| crystal | system | functional | remark | vacuum level offset between the modified and unmodified surfaces (modified minus unmodified), referenced to the bulk-like region of the slab [eV] |
|---|---|---|---|---|
| rearranged form of bare monoclinic HfO2(001), after replacing 2.8 O per nm² by S | surface area of 1.05 nm² per cell | HSE06//r2SCAN+rVV10 | - | 0.53 |
| bare buckled-dimer Si(100), p(2×2) cell, following hydrogen adsorption to 10.2 × 10¹⁴ cm⁻² | surface area of 1.18 nm² per cell | RPBE//r2SCAN+rVV10 | a rebuilt layer, which a real surface needn't reach; r2SCAN+rVV10 missed its lab check on level shifts | -0.31 |
| rearranged OH-terminated amorphous Al2O3 with 1.8 OH/nm² replaced by F | surface area of 1.11 nm² per cell | HSE06//r2SCAN+rVV10 | one patch of a glass that a learned potential made | 0.52 |
| a-Si3N4 with mixed NH2/NH termination (restructured, 0.9 NH2 groups/nm² exchanged for Cl) | surface area of 1.16 nm² per cell | rev-vdW-DF2//r2SCAN+rVV10 | one patch of a glass that a learned potential made | 0.16 |
| initially clean rutile TiO2(110) with 3.5 O atoms per nm² each replaced by 2 F atoms | surface area of 1.15 nm² per cell | HSE06//r2SCAN+rVV10 | sensitive to the slab's thickness | 1.26 |
| alpha-cristobalite SiO2(101) bearing 4.9 × 10¹⁴ F atoms/cm², after subsequent adsorption of 0.6 × 10¹⁴ HF molecules/cm² | surface area of 1.63 nm² per cell | HSE06//r2SCAN+rVV10 | a rebuilt layer, which a real surface needn't reach | -0.24 |
| w-ZnO(10-10) (wurtzite) following HF adsorption on the clean surface to θ = 1.5 nm⁻² | surface area of 1.34 nm² per cell | rev-vdW-DF2//r2SCAN+rVV10 | - | 0.56 |
| AlN(0001), with NH2 on three in four of the top Al atoms and NH3 on the rest, after replacing 6.0 NH2 per nm² by Cl | 1.00 nm² cell | RPBE//r2SCAN+rVV10 | a rebuilt layer, which a real surface needn't reach; the polar slab has an unscreened field | 2.10 |